DFT results

Ba8Ti3Nb4O24 (space group P3m1) was studied in HSE06, where its computed band gap equals 3.56 eV.
Re2LiCsO8 (space group P-3m1, #164) was studied in r2SCAN, where its computed band gap equals 4.73 eV.
C10H14B2CdCl4N2O4 (space group P-1, #2) was studied in r2SCAN+rVV10, where its computed band gap equals 3.18 eV.
Within HSE06, UCe4O8S2 (space group R-3m, #166) is found to have a computed band gap of 0.00 eV.
Within r2SCAN, V2ScYO8 (space group I-4m2, #119) is found to have a computed band gap of 3.16 eV.
AgPS2 (space group C2/c, #15) was studied in HSE06, where its computed band gap equals 2.35 eV.
Within HSE06, V2FeO6 (space group C2/m, #12) is found to have a computed band gap of 1.99 eV.
Within HSE06, YPrTl2Se4 (space group P2/m, #10) (remark: 4f levels left out) is found to have a computed band gap of 1.60 eV.
In2Mg2Se5 (space group P-3m1, #164) was studied in HSE06, where its computed band gap equals 1.45 eV.
Within r2SCAN, Ni8Sc3Ge (space group R3m, #160) is found to have a computed band gap of 0.00 eV.
Within HSE06, U2ZrS5 (space group Pnma) is found to have a computed band gap of 0.10 eV.
C9H9N3O2S2 (space group P-1, #2) was studied in HSE06, where its computed band gap equals 4.30 eV.
Within HSE06, NiMnSe2 (space group P-4m2) is found to have a computed band gap of 0.00 eV.
NbCr3Ag2S8 (space group P2/m, #10) was studied in HSE06, where its computed band gap equals 0.86 eV.
Within r2SCAN+rVV10, PtAg2Br5 (space group Cmcm, #63) is found to have a computed band gap of 0.00 eV.
Bi2Na3Cs3 (space group P3m1, #156) was studied in HSE06, where its computed band gap equals 0.31 eV.
Within r2SCAN+rVV10, C20H14CdN16S2 (space group P-1, #2) is found to have a computed band gap of 2.84 eV.
Within HSE06, Pd2Ni3 (space group R-3m, #166) is found to have a computed band gap of 0.00 eV.
Zn2Sr2As3 (space group C2/m, #12) was studied in HSE06, where its computed band gap equals 0.66 eV.
Within HSE06, CaPdN (space group P42/mmc) is found to have a computed band gap of 0.00 eV.
Within HSE06, PbHClF2 (space group P21/m, #11) is found to have a computed band gap of 5.21 eV.
WCaBa2N4 (space group Pbca, #61) was studied in HSE06, where its computed band gap equals 3.46 eV.
Within r2SCAN, Ni9CrV2 (space group P4/mmm, #123) is found to have a computed band gap of 0.00 eV.
Within r2SCAN, Hg3ZrSe2F6 (space group P-3m1) is found to have a computed band gap of 3.77 eV.
LuHBr (space group R-3m) was studied in r2SCAN+rVV10, where its computed band gap equals 0.00 eV.
Within r2SCAN, Zn11Zr (space group I41/amd, #141) is found to have a computed band gap of 0.00 eV.
olivine NiMgSiO4 was studied in HSE06, where its computed band gap equals 5.34 eV.
Within HSE06, NpNaRbO4 (space group I4mm, #107) is found to have a computed band gap of 3.64 eV.
Within HSE06, NiRbIO6 (space group P312, #149) is found to have a computed band gap of 3.27 eV.
L21 SnFeRu2 was studied in HSE06, where its computed band gap equals 0.00 eV.
NpLaLiO5 (space group C2/c, #15) was studied in r2SCAN, where its computed band gap equals 1.94 eV.
VMgRbBr6 (space group C2, #5) was studied in HSE06, where its computed band gap equals 2.65 eV.